the gas-phase reaction GeMe3(Me-amd) → GeMe2(Me-amd) + Me, Me-amd: N,N'-dimethylacetamidinato
functional: r²SCAN-D4//PBE0-D3(BJ)
bond dissociation enthalpy at 298 K: 304.6 kJ/mol

the gas-phase dissociation TaO(OMe)2 → TaO(OMe) + OCH3
functional: CCSD(T)//ωB97X-D3(BJ)
remark: not checked against measurements
D_0: 4.96 eV

β-Si3N4(0001) with 6.0 NH2 and 6.0 NH per nm², etch step (*N)2(*NH)Si(NH2) + HBr(g) → (*N)2(*NH)SiBr + NH3(g) (HBr replacing NH2), 1.50 nm² cell
functional: HSE06-D3(BJ)//r²SCAN+rVV10
remark: r2SCAN+rVV10 missed its lab check on barriers; a higher saddle may lie on the way; the saddle covers only a later part of the step
transition-state energy relative to the initial state of the path: 1.99 eV
relative energy of the transition state, with the separated reactants as zero: 0.73 eV

OH-terminated amorphous Al$_{2}$O$_{3}$ (7.2 OH nm⁻²), reaction Mo(CO)6 → Mo(CO)5* + CO at a full inhibitor layer of ethanethiol (bound by EtSH + OH* → C2H5S* + H2O; 4.5 per nm²), less one molecule per cell,, lateral cell area 1.11 nm², under 10 Pa of gas
functional: transition-state theory on rev-vdW-DF2//r²SCAN+rVV10
remark: not checked against measurements; one patch of a glass that a learned potential made; the slab has a lower form; with estimated vibrations
lg(k/s⁻¹) for the reaction starting from the adsorbed state, 250 °C: 0.0

unsupported 2-cation-layer Hf$_{0.5}$Zr$_{0.5}$O$_{2}$ (001) slab cleaved from the monoclinic P21/c phase, bare, with alternating planes of hafnium and zirconium
functional: r²SCAN+rVV10
remark: not checked against measurements; it may have no barrier to the lower form; only metastable
modulus of the in-plane polar displacement u$_{IP}$ (cations relative to anions, slab centre): 0.060 Å
magnitude of the cation off-centring relative to the anions, perpendicular to the surface, at the centre of the film: 0.014 Å

OH-terminated amorphous TiO$_{2}$ (4.1 OH nm⁻²), reaction [C5H13O2Si]* + Ru(tmm)(CO)3 → [C5H13O2Si]Ru(tmm)(CO)2* + CO (Ru(tmm)(CO)3 = tricarbonyl(trimethylenemethane)ruthenium) at a full inhibitor layer of trimethoxy(propyl)silane (bound by Si(nPr)(OMe)3 + H* → SiC5H13O2* + CH4O; 2.0 per nm²), lateral cell area 1.46 nm², under 10 Pa of gas
functional: transition-state theory on HSE06-D3(BJ)//r²SCAN+rVV10
remark: not checked against measurements; an unconfirmed saddle; one patch of a glass that a learned potential made; with estimated vibrations
base-10 logarithm of the per-site net rate in s⁻¹ at 150 °C, assuming no competing reactions: -14.2
base-10 logarithm of the per-site net rate in s⁻¹ at 250 °C, assuming no competing reactions: -11.7
base-10 logarithm of the per-site net rate in s⁻¹ at 350 °C, assuming no competing reactions: -9.9

monoclinic ZrO2 (P21/c), Mo on Zr's site, net spin 0 μB at charge +2 and 1 μB at charge +1
functional: HISS
mass-weighted atomic displacement between the relaxed +2 and +1 charge states: 1.67 amu^½ Å
largest atomic displacement between the +2 and +1 charge states: 0.16 Å

low-cristobalite SiO$_{2}$(101) with single (non-geminal) silanols at an areal density of 4.9 nm⁻², ordered monolayer of the silanetriol C8H20O3Si (O-H* + R-Si(OH)3 → O-Si(OH)2R* + H2O, R = octyl)
functional: BEEF-vdW on rev-vdW-DF2 geometries
remark: not checked against measurements; the silanes aren't cross-linked; a small difference, which magnifies errors
grafting energy per additional molecule between grafting densities of 2.45 and 4.90 nm⁻² (negative = favourable): -0.9 eV